Compound & Space group & Functional & Formation energy [eV/atom] & expt. \\
\hline
Al(OH)3 (aluminum hydroxide) & R3c, No. 161 & r²SCAN+D4 & -1.89 & Al(OH)3 (gibbsite, P21/c): formation enthalpy -1281.4 kJ/mol (298 K) \\
OsTe2 (osmium ditelluride) & Pnnm, No. 58 & r²SCAN+rVV10 & -0.15 & - \\